{"formula": "bare GaSb(110) surface", "case": "recoil ejection of Sb from the surface, 1.58 nm² slab at 0 K, outermost Sb with 3 bonds to substrate Ga, launched at 7.927 eV along the outward normal, single run", "xc": "r2SCAN molecular dynamics", "rise of the Sb (at 159.54 fs) [Å]": 3.52, "rise of the Sb (at 207.54 fs) [Å]": 4.06}